First-principles data

Q: What does HISS give for the (100) surface of InRhO3 (space group Pnma) (10.8 Å film)?
A: The electron affinity (EA) is 3.98 eV.

Task: estimate the GGA-PBEsol result for vanadium replacing Cu in CuO (space group P42/mmc) (substitution level 1/16).
Answer: density of states within about 0.4 eV of the Fermi energy 0.611 states/eV per atom, spin polarization near E_F 5.17 %, total spin moment m_s of the cell 1.533 μB and largest local magnetic moment (spin contribution) 1.115 μB

Q: What does vdW-DF-cx give for the (110) surface of MgY2F8 (space group C2/m) (11.0 Å film) (remark: doubtful: it includes the strain energy of another functional's geometry)?
A: The surface energy is 1.23 J m⁻².

Q: What does PET-OMAD-S (machine-learned potential) give for Ta3W5 (space group R32)?
A: The incompressibility is 258 GPa.

Experimentally, MgSiO3 (enstatite, Pbca) has a band gap of 8.8 eV (300 K, normal-incidence specular reflectance).
Q: What does DD-RSH-CAM give for MgSiO3 (space group Imm2)?
A: The theoretical largest energy gap near the Fermi level is 8.520 eV and the theoretical gap between the highest occupied and lowest unoccupied levels is 8.520 eV.

Task: estimate the r²SCAN result for a sheet of InSbSe (remark: doubtful).
Answer: electron affinity (EA) 3.75 eV

Task: estimate the PET-OMAD-S (machine-learned potential) result for K4Sr3CdBi4 (space group I-42m).
Answer: incompressibility 14 GPa

Task: estimate the MACE-MPA-0 (machine-learned potential) result for Sr2PtI (space group P21/m).
Answer: formation energy -1.16 eV atom⁻¹